Computed values

amorphous Hf2Si2O5N2, Ru on Hf's site
functional: HSE06 hybrid DFT
remark: this method failed its lab check in oxides; a learned potential made the glass; the carrier often lies away from the defect
σ[ε(+2/+1)] over sites, level referenced to the VBM: 0.41 eV
σ[ε(+2/0)] over sites, level referenced to the VBM: 0.20 eV

glassy Ti<sub>0.3333</sub>O<sub>0.6667</sub>, nickel-for-titanium substitution
functional: HSE06 hybrid DFT
remark: this method failed its lab check; a learned potential made the glass; the carrier often lies away from the defect
σ[ε(-2/-3)] over sites, level referenced to the VBM: 0.08 eV

glassy Hf<sub>0.3333</sub>O<sub>0.6667</sub>, chromium-for-hafnium substitution
functional: HSE06 hybrid DFT
remark: this method failed its lab check; a learned potential made the glass
σ[ε(+2/0)] over sites, level referenced to the VBM: 0.23 eV